First-principles data

CaORu2S5 (Cm) / DFT (PBEsol) (remark: doubtful: the cell and its end members may not have kept one structure) / ΔE_mix vs. P-31m CaRu2O6 and P-31m CaRu2S6: 35.65 meV atom⁻¹